First-principles data

compound & symmetry & case & functional & remark & magnetic moment [Bohr magnetons per atom] \\
\hline
CdCl2-type manganese dichloride & - & 2D form, number of layers: 1 & HSEsol & not the ground state & 1.67 \\
rutile-type vanadium(II) fluoride & - & (001) slab, d_slab = 4.9 Å & GGA-PBE & - & 1.00 \\
PtNi2 & I4/mmm & (100) surface, 4.0 Å film & LDA & doubtful: the cell's symmetry or starting geometry may have kept it from a lower structure & 0.62 \\
Ni2MnGa & - & film with its surfaces parallel to the (100) planes, ~8 Å slab cut parallel to {110} of the tetragonal parent structure, with W occupying the outermost Mn sites & r²SCAN & - & 0.44 \\